pristine NiSi(010) in the Pnma setting, where b is the smallest lattice parameter, reaction Hf(NEtMe)4 → Hf(NEtMe)3* + NEtMe* (with further changes of bonds; Hf(NEtMe)4 = tetrakis(ethylmethylamido)hafnium), 2.26 nm² cell by r2SCAN+rVV10 (remark: other bonds change too; the saddle may be that of another motion; the slab has a lower form) -> Hf-N distance at the transition state (a bond that the reaction breaks) 4.06 Å, lower bound on the transition state's imaginary frequency 151 cm-1
aminated (001) surface of monoclinic HfO₂ with bridging NH₂ and OH densities of 3.8 and 3.8 nm⁻², respectively, reaction HfCl4 → HfCl3* + Cl*, 1.06 nm² cell by r2SCAN+rVV10 (remark: the slab has a lower form) -> Hf-N distance at the transition state (a bond that the reaction forms) 2.10 Å, Cl-Hf distance at the transition state (a bond that the reaction forms) 2.59 Å, Hf-Cl distance at the transition state (a bond that the reaction breaks) 3.52 Å, lower bound on the transition state's imaginary frequency 59 cm-1